compound	space group	system	method	remark	result
Mg3Pd4Al2	P-3m1	(10-10) surface, 11.3 Å film	r2SCAN+rVV10	doubtful: it includes the strain energy of another functional's geometry	surface energy 1.65 J/m²
intermetallic Sr2PtZn(010) surface	Amm2, orthorhombic	8.9 Å slab	hybrid DFT (HSE06)	-	theoretical band gap 0.00 eV
TiVO4 (titanium vanadium oxide)	-	film with its surfaces parallel to the (010) planes, ~8 Å thick ({100} of the parent tetragonal lattice), outermost O replaced by S	DFT (r2SCAN)	-	largest spin moment on one atom 0.824 μB
FeRbO6I	P312, trigonal	-	r2SCAN+rVV10	doubtful: it includes the strain energy of another functional's geometry	formation energy -1.12 eV per atom